Computed values

a-InGaZnO₄ cooled at a rate of 270 × 10¹² K/s, O atom (bonded to 1 Ga and 3 Zn; 2.96 Å from the defect) at interstitial H (charge -1; as H on metal; nearest metals Zn at 1.6 Å, Ga at 2.4 Å, Ga at 2.6 Å, Zn at 3.3 Å and Zn at 3.4 Å) | r2SCAN (remark: not checked against measurements; a learned potential made the glass; usually not the lowest form at this charge; includes a lasting rearrangement of the glass; without the cell's charged background, about 0.2 eV higher per unit of positive charge; with the core hole its sign may differ) | ΔEB(O 1s, initial state) with respect to the pristine-film O average -0.01 eV | initial-state O 1s core-level binding energy shift relative to the same atom in the defect-free structure -0.24 eV